DFT results

According to HSEsol, Zn5S3Se2 (space group C2) has a computed band-gap energy of 2.87 eV.

According to LDA, orthorhombic ordered In₀.₄Ga₀.₂Al₀.₄Sb (space group Imm2) has a computed gap between the highest occupied and lowest unoccupied levels of 0.128 eV.

According to r²SCAN, a (110)-oriented surface of rock-salt CaSe (space group Fm3̄m) (6.2 Å thick layer) has an E_surf of 0.96 J/m^2.

According to PBE, trigonal CsRb₂Sn₃Br₉ (space group P3̄m1) has a conduction-band effective mass of 0.13 mₑ.

At the PBEsol level, a (112̄0)-oriented surface of hexagonal Co₃Ge₂ (space group P6̄m2) (7.7 Å thick layer) shows a DOS near EF (about ±0.2 eV) of 1.095 states/eV per atom, a spin polarization ratio near the Fermi energy of -38.97 % and a max. atomic spin moment ms of 0.974 μ_B.

According to LDA, hexagonal Zr₆NiTe₂ (space group P6̄2m) has a unit-cell parameter a of 7.597 angstrom and a lattice constant c of 3.636 angstrom.

According to PBE+D3, a sheet of SbBr3 (space group C2/m) (4 layers) has an electron affinity (EA) of 4.26 eV.

According to r2SCAN+rVV10, P substituting for S (site 3 of 4) in WMo3S4Te4 (space group P3m1) (1 in 16) has a unit-cell parameter a of 3.340 angstrom, a lattice constant c of 26.66 angstrom, a mean dopant-site bond length (CN = 3) of 2.448 angstrom and a relative change in mean atomic volume of -0.399 %.